First-principles data

Q: What does DFT-HSE06 give for a neutral V_Pt center (12-fold site) in triclinic CaPt5Sb [P-1] (42-atom cell)?
A: The density of states within about 0.4 eV of the Fermi level is 0.432 states/eV per atom.

Task: estimate the r2SCAN+SOC result for hexagonal Hf5GaSb3 [P63/mcm].
Answer: density of states within about 0.4 eV of the Fermi level 0.356 states/eV per atom

Task: estimate the DFT-r2SCAN result for monoclinic LaPt2Zn2 [P2/m].
Answer: density of states within about 0.4 eV of the Fermi level 0.450 states/eV per atom

Q: What does DFT-PBEsol give for monoclinic Hf3Fe8Ga [Cm]?
A: The density of states within about 0.4 eV of the Fermi level is 0.853 states/eV per atom, the spin polarisation near the Fermi level is -2.38 % and the largest spin moment on one atom is 1.764 μB.

Task: estimate the DFT-HSE06 result for a neutral Ni_Mg center (next to 10 Mg, 1 Ni and 1 Sn) in hexagonal Mg14NiSn [P-6m2] (32-atom cell).
Answer: density of states within about 0.4 eV of the Fermi level 0.306 states/eV per atom

Q: What does HISS+SOC give for In substituting for Al in YGaAl2 [P4/mmm] (1 in 16)?
A: The density of states within about 0.4 eV of the Fermi level is 0.288 states/eV per atom.

Task: estimate the DFT-PBEsol result for Ga substituting for Ge in TaGe2 [P3212] (1 in 18).
Answer: density of states within about 0.4 eV of the Fermi level 0.319 states/eV per atom

Task: estimate the DFT-PBEsol result for Sn substituting for Ga in Zr4ZnGa [I422] (1 in 4).
Answer: density of states within about 0.4 eV of the Fermi level 1.149 states/eV per atom

Q: What does DFT (LDA) give for a Ga_Al center (13-fold site) in phi-Mn3Al10 (1 in 20)?
A: The density of states within about 0.4 eV of the Fermi level is 0.600 states/eV per atom, the spin polarisation near the Fermi level is 8.60 %, the net spin moment of the cell is 3.519 μB and the largest spin moment on one atom is 0.775 μB.

Task: estimate the DFT-r2SCAN result for a neutral V_Te center (site 2 of 3) in monoclinic Ba2AlTe4 [P21/m] (28-atom cell) (remark: doubtful: the cells may differ in a second way, such as a distortion that only some of them made, so their differences needn't come from the stated change).
Answer: density of states within about 0.4 eV of the Fermi level 0.026 states/eV per atom

Q: What does HSE12 give for monoclinic Hf5ZrN5 [C2/m]?
A: The density of states within about 0.4 eV of the Fermi level is 0.275 states/eV per atom.

Task: estimate the r2SCAN+rVV10 result for V substituting for Nb in Nb2In [I4/mmm] (1 in 18).
Answer: density of states within about 0.4 eV of the Fermi level 0.809 states/eV per atom

Q: What does DFT-PBEsol give for a neutral V_Sc center in rhombohedral Sc2SbBi [R-3m] (28-atom cell)?
A: The density of states within about 0.4 eV of the Fermi level is 0.350 states/eV per atom.

Q: What does vdW-DF-cx give for a Bi_Sn center in orthorhombic La5Ir2Sn [Fmmm] (1 in 4)?
A: The density of states within about 0.4 eV of the Fermi level is 0.963 states/eV per atom.

Task: estimate the HISS result for an O_N center (site 1 of 2) in monoclinic Al5N4As [Cm] (1 in 12).
Answer: density of states within about 0.4 eV of the Fermi level 0.044 states/eV per atom

Q: What does DFT (LDA) give for Nb3MoCo8 [Cm]?
A: The density of states within about 0.4 eV of the Fermi level is 1.506 states/eV per atom.

Task: estimate the DFT (LDA) result for rhombohedral YAg [R-3m].
Answer: density of states within about 0.4 eV of the Fermi level 0.828 states/eV per atom

Q: What does DFT-r2SCAN give for Hf substituting for W (site 2 of 2) in W4Mo3C7 [P-6m2] (25% Hf)?
A: The density of states within about 0.4 eV of the Fermi level is 0.301 states/eV per atom.

Task: estimate the DFT-r2SCAN result for orthorhombic YPt2Ge [Pnma].
Answer: density of states within about 0.4 eV of the Fermi level 0.338 states/eV per atom

Task: estimate the HISS result for I substituting for Te (site 2 of 3) in Pt4S2Se3Te3 [Pm] (16.7% I).
Answer: density of states within about 0.4 eV of the Fermi level 0.229 states/eV per atom

Q: What does DFT-r2SCAN give for tetragonal LaIn2Sn [P4/mmm]?
A: The density of states within about 0.4 eV of the Fermi level is 0.483 states/eV per atom.

Task: estimate the r2SCAN-L result for tetragonal IrPtGe4 [I41/amd].
Answer: density of states within about 0.4 eV of the Fermi level 0.275 states/eV per atom

Q: What does DFT-HSE06 give for Zr9Mo3PdRh5 [P-31m] (close pair)?
A: The density of states within about 0.4 eV of the Fermi level is 0.465 states/eV per atom.

Task: estimate the DFT-HSE06 result for an Al_Ge center (site 1 of 3) in monoclinic Ti3Nb3Ge4 [C2] (1 in 12).
Answer: density of states within about 0.4 eV of the Fermi level 0.318 states/eV per atom

Task: estimate the DFT-r2SCAN result for tetragonal VMo2Mn3 [P4/mmm] (remark: doubtful: the cells may be in different spin or electronic states, so their differences needn't come from the stated change).
Answer: density of states within about 0.4 eV of the Fermi level 0.866 states/eV per atom

Q: What does DFT-r2SCAN give for a Ge_Al center in purple plague (AuAl2) [Fm-3m] (1 in 16)?
A: The density of states within about 0.4 eV of the Fermi level is 0.267 states/eV per atom.

Task: estimate the optB86b-vdW result for a Sb_P center (site 3 of 5) in orthorhombic ordered NbAs0.375P0.625 [Pmm2] (10% Sb).
Answer: density of states within about 0.4 eV of the Fermi level 0.306 states/eV per atom

Q: What does HISS give for tetragonal EuIrAl4Si2 [P4/mmm]?
A: The density of states within about 0.4 eV of the Fermi level is 0.189 states/eV per atom, the spin polarisation near the Fermi level is 5.45 % and the largest spin moment on one atom is 6.949 μB.

Q: What does optB88-vdW give for a Sn_Al center (site 1 of 2) in tetragonal MgZr12Al3 [P4/mmm] (1 in 6)?
A: The density of states within about 0.4 eV of the Fermi level is 0.964 states/eV per atom.

Task: estimate the r2SCAN+rVV10 result for monoclinic Ag2Cu3NiSn2 [Pm].
Answer: density of states within about 0.4 eV of the Fermi level 0.356 states/eV per atom

Task: estimate the DFT-PBEsol result for a Ni_Pd center in orthorhombic Pd2B [Pnnm] (6.25% Ni).
Answer: density of states within about 0.4 eV of the Fermi level 0.271 states/eV per atom

Task: estimate the mBEEF result for Pt substituting for W in WAs2 [C2/m] (5% Pt).
Answer: density of states within about 0.4 eV of the Fermi level 0.386 states/eV per atom